First-principles data

YScAl2N4 [Cmmm, #65]
functional: PBEsol
electron effective mass: 0.24 electron masses

HfSn2N4 [P21/m]
functional: SCAN
electron effective mass: 0.31 electron masses